Calculated properties

- rhombohedral lanthanum gallate (space group R-3c), uniaxial [0001] strain of +1.5%: DFT-LDA (remark: doubtful) directionally averaged hole effective mass (harmonic mean) 1.585 m_0